Computed values

compound	symmetry	theory	remark	energy of mixing from Ga3Al2P2As3 and In3Al2P2As3 in the Cm structure [meV/atom]
In₂GaAl₂P₂As₃	#6	WC	doubtful: it includes the strain energy of another functional's geometry	-2.275